First-principles data

According to r2SCAN+rVV10, polar orthorhombic (Pca21) Hf0.5Zr0.5O2 with Sm on 12.5% of the cation sites and compensating vacancies on 3.12% of the O sites (stress-free, one quasi-random Hf14Zr14Sm4O62 cell) (remark: the polar phase is strongly distorted) has a unit-cell volume per cation site of 34.37 Å3 and an average anion off-centering along the polar direction, relative to the fluorite sites of 0.176 Å. At the r2SCAN+rVV10 level, Mg-substituted polar orthorhombic HfO2 with Mg on 3.12% of cation sites and 1.56% of the O sites vacant to compensate it (+2% biaxially strained (111) film, disorder represented by a single Hf31MgO63 SQS, concerted polarization flip along the tetragonal pathway) (remark: the tetragonal structure is distorted) shows a transition-state cell volume normalized per cation site of 33.65 Å3 and a computed band gap (at the transition state) of 4.69 eV. According to r2SCAN+rVV10, AlN (wurtzite), Er content 4.17% of cation sites (no applied stress, one SQS realization with cell contents Al46Er2N48) has a unit-cell volume per cation site of 21.24 Å3, a lattice constant ratio (c/a) of 1.597 and a ū (cell-averaged internal parameter) of 0.3825. At the r2SCAN+rVV10 level, Sr-substituted polar orthorhombic HfO2 with Sr on 3.12% of cation sites and 1.56% of the O sites vacant to compensate it (ε = +2% (biaxial), (111) film, Hf31SrO63 SQS supercell, uniform P reversal, oxygen moving across the cation planes via a Pbcm structure) shows a transition-state cell volume normalized per cation site of 33.57 Å3 and a computed band gap (at the transition state) of 3.97 eV. At the r2SCAN+rVV10 level, Ca-doped polar orthorhombic (Pca2_1) Hf0.5Zr0.5O2 with Ca on 3.12% of cation sites, compensating vacancies on 1.56% and uncompensated vacancies on 1.56% of the O sites (fully relaxed, one Zr16Hf15CaO62 SQS, lowest unconstrained polarization switching pathway found for 32 f.u.) (remark: the saddle is unconfirmed) shows a transition-state cell volume normalized per cation site of 33.62 Å3 and a computed band gap (at the transition state) of 1.65 eV. According to r2SCAN+rVV10, AlN:Sc (29.2 cat%), layered hexagonal structure with the layers fixed flat (no applied stress, one SQS realization with cell contents Al34Sc14N48) has a unit-cell volume per cation site of 21.49 Å3 and a lattice constant ratio (c/a) of 1.252. At the r2SCAN+rVV10 level, polar orthorhombic (Pca21) HfO2 ((001) film, -3% epitaxial strain) shows a unit-cell volume per cation site of 31.78 Å3, an average anion off-centering along the polar direction, relative to the fluorite sites of 0.307 Å and an average biaxial film stress σf (compressive negative) of -16.5 GPa. At the r2SCAN+rVV10 level, GaN (wurtzite), Mg content 8.33% and Si content 8.33% of cation sites (no applied stress, one SQS realization with cell contents Ga40Mg4Si4N48) shows a unit-cell volume per cation site of 22.44 Å3, a lattice constant ratio (c/a) of 1.628 and a ū (cell-averaged internal parameter) of 0.3772. According to r2SCAN+rVV10, Ga-substituted polar orthorhombic Hf0.5Zr0.5O2 with Ga on 6.25% of cation sites and 1.56% of the O sites vacant to compensate it ((001) epitaxial film, biaxial strain of +1%, alloy modelled by one Hf15Zr15Ga2O63 SQS, spatially uniform switching where the spacer layers turn polar and the polar layers turn into spacers) has a transition-state cell volume normalized per cation site of 34.03 Å3 and a computed band gap (at the transition state) of 3.97 eV. At the r2SCAN+rVV10 level, Fe-substituted polar orthorhombic ZrO2 with Fe on 12.5% of cation sites and 3.12% of the O sites vacant to compensate it (no applied stress, one SQS realization with cell contents Zr28Fe4O62) shows a unit-cell volume per cation site of 33.70 Å3, an average anion off-centering along the polar direction, relative to the fluorite sites of 0.247 Å and a spin-only net moment per cell, calculation started from ferromagnetic alignment of 20 μ_B. According to r2SCAN+rVV10, Si-doped tetragonal HfO2 (P42/nmc) with 6.25% of the cation sites substituted (coherent with the (111) plane of the polar phase at +3% biaxial strain, in its own most stable orientation, one SQS supercell (Hf30Si2O64)) (remark: the tetragonal cell is distorted, and is tetragonal only on average) has a unit-cell volume per cation site of 33.65 Å3 and an average biaxial film stress σf (compressive negative) of 4.0 GPa. According to r2SCAN+rVV10, monoclinic HfO2 (P21/c) alloyed with Ti at 6.25% of the metal sites (coherent with the (111) plane of the polar phase at -3% biaxial strain, in its own most stable orientation, one SQS supercell (Hf30Ti2O64)) (remark: the monoclinic phase is strongly distorted) has a unit-cell volume per cation site of 33.54 Å3 and an average biaxial film stress σf (compressive negative) of -6.8 GPa. According to r2SCAN+rVV10, polar o-Hf0.5Zr0.5O2 co-doped on the cation sublattice with Lu (12.5%) and Nb (12.5%) (fully relaxed, one Hf12Zr12Lu4Nb4O64 SQS, lowest unconstrained polarization switching pathway found for 32 f.u.) has a transition-state cell volume normalized per cation site of 33.87 Å3 and a computed band gap (at the transition state) of 3.60 eV. According to r2SCAN+rVV10, Mg-substituted polar orthorhombic Hf0.5Zr0.5O2 with Mg on 6.25% of cation sites and 3.12% of the O sites vacant to compensate it (fully relaxed, one Hf15Zr15Mg2O62 SQS, lowest unconstrained polarization switching pathway found for 32 f.u.) has a transition-state cell volume normalized per cation site of 33.42 Å3 and a computed band gap (at the transition state) of 4.44 eV. At the r2SCAN+rVV10 level, AlN (wurtzite), B content 16.7% of cation sites ((0001) film, biaxial strain ε = -2%, one quasi-random cation arrangement in an Al40B8N48 cell) shows a unit-cell volume per cation site of 18.57 Å3, a lattice constant ratio (c/a) of 1.657, a ū (cell-averaged internal parameter) of 0.3771 and an average biaxial film stress σf (compressive negative) of -11.2 GPa. According to r2SCAN+rVV10, charge-compensated La/Si co-doped polar orthorhombic Hf0.5Zr0.5O2 (Pca2_1) with La on 12.5% and Si on 6.25% of cation sites and vacancies on 3.12% of O sites (no applied stress, one SQS realization with cell contents Hf13Zr13La4Si2O62) has a unit-cell volume per cation site of 35.03 Å3 and an average anion off-centering along the polar direction, relative to the fluorite sites of 0.220 Å. At the r2SCAN+rVV10 level, layered hexagonal (held flat) AlN with Ca on 8.33% of the cation sites and Ti on 8.33% of the cation sites (stress-free, one quasi-random Al40Ca4Ti4N48 cell) shows a unit-cell volume per cation site of 20.68 Å3 and a lattice constant ratio (c/a) of 1.258. At the r2SCAN+rVV10 level, Hf0.5Zr0.5O2 + 6.25 at.% Sb (cation basis), orthorhombic Pbca, antipolar, with 1.56% of O sites empty to balance the dopant charge (no applied stress, one SQS realization with cell contents Hf15Zr15Sb2O63) shows a unit-cell volume per cation site of 33.60 Å3. According to r2SCAN+rVV10, wurtzite Ga0.75Sc0.25N with Lu on 16.7% of the cation sites (stress-free, one quasi-random Ga28Sc12Lu8N48 cell, lowest unconstrained path found for polarization reversal in 48 formula units) has a transition-state cell volume normalized per cation site of 25.65 Å3, a c/a ratio in the transition-state geometry of 1.497 and a computed band gap (at the transition state) of 2.27 eV. According to r2SCAN+rVV10, zincblende Al0.83Sc0.17N with 16.7% Lu cation substitution (no applied stress, one SQS realization with cell contents Al32Sc8Lu8N48) has a unit-cell volume per cation site of 23.84 Å3. At the r2SCAN+rVV10 level, polar orthorhombic (Pca21) ZrO2 with uncompensated vacancies on 1.56% of the O sites ((001) film at +2% biaxial strain, Zr32O63 cell) shows a unit-cell volume per cation site of 34.79 Å3, an average anion off-centering along the polar direction, relative to the fluorite sites of 0.275 Å and an average biaxial film stress σf (compressive negative) of 8.0 GPa. At the r2SCAN+rVV10 level, antipolar orthorhombic (Pbca) ZrO2 with Sc on 6.25% of the cation sites, compensating vacancies on 1.56% of the O sites and uncompensated vacancies on 1.56% of the O sites (stress-free, one quasi-random Zr30Sc2O62 cell) shows a unit-cell volume per cation site of 33.56 Å3. At the r2SCAN+rVV10 level, tetragonal (P42/nmc) HfO2 co-doped with 12.5 at.% Gd and 12.5 at.% Nb (cation basis) (no applied stress, one SQS realization with cell contents Hf24Gd4Nb4O64) shows a unit-cell volume per cation site of 33.76 Å3. At the r2SCAN+rVV10 level, GaN (wurtzite), Zn content 6.25% and Mo content 2.08% of cation sites (no applied stress, one SQS realization with cell contents Ga44Zn3MoN48) shows a unit-cell volume per cation site of 22.82 Å3, a lattice constant ratio (c/a) of 1.626 and a ū (cell-averaged internal parameter) of 0.3776. According to r2SCAN+rVV10, rock-salt AlN co-doped with 33.3 at.% Mg and 16.7 at.% V (cation basis) (no applied stress, one SQS realization with cell contents Al24Mg16V8N48) has a unit-cell volume per cation site of 17.86 Å3. At the r2SCAN+rVV10 level, indium-doped GaN, rocksalt phase, doping level 25% of cation sites (no applied stress, one SQS realization with cell contents Ga36In12N48) shows a unit-cell volume per cation site of 20.85 Å3. According to r2SCAN+rVV10, GaN (wurtzite), Nd content 16.7% of cation sites (fully relaxed, one Ga40Nd8N48 SQS, lowest unconstrained polarization switching pathway found for 48 f.u.) (remark: 4f levels left out) has a transition-state cell volume normalized per cation site of 25.68 Å3, a c/a ratio in the transition-state geometry of 1.638 and a computed band gap (at the transition state) of 1.79 eV. According to r2SCAN+rVV10, AlN (wurtzite), Mg content 12.5% and Sn content 12.5% of cation sites (fully relaxed, one Al36Mg6Sn6N48 SQS, lowest unconstrained polarization switching pathway found for 48 f.u.) has a transition-state cell volume normalized per cation site of 22.72 Å3, a c/a ratio in the transition-state geometry of 1.610 and a computed band gap (at the transition state) of 2.00 eV. According to r2SCAN+rVV10, lutetium-doped Al0.75Sc0.25N, rocksalt phase, doping level 8.33% of cation sites (no applied stress, one SQS realization with cell contents Al32Sc12Lu4N48) has a unit-cell volume per cation site of 19.06 Å3. According to r2SCAN+rVV10, polar orthorhombic (Pca21) ZrO2 ((111) film at 0% biaxial strain, lowest unconstrained path found for polarization reversal in 32 formula units) has a transition-state cell volume normalized per cation site of 33.99 Å3 and a computed band gap (at the transition state) of 4.69 eV. According to r2SCAN+rVV10, tetragonal (P42/nmc) Hf0.5Zr0.5O2 with Ge on 3.12% of the cation sites and uncompensated vacancies on 1.56% of the O sites (stress-free, one quasi-random Zr16Hf15GeO63 cell) (remark: the tetragonal cell is distorted, and is tetragonal only on average) has a unit-cell volume per cation site of 33.41 Å3. According to r2SCAN+rVV10, Ca-substituted polar orthorhombic ZrO2 with Ca on 3.12% of cation sites and 1.56% of the O sites vacant to compensate it ((111) thin film, 0% epitaxial strain, one Zr31CaO63 SQS supercell, lowest unconstrained path found for ferroelectric switching of 32 f.u.) has a transition-state cell volume normalized per cation site of 33.96 Å3 and a computed band gap (at the transition state) of 4.32 eV.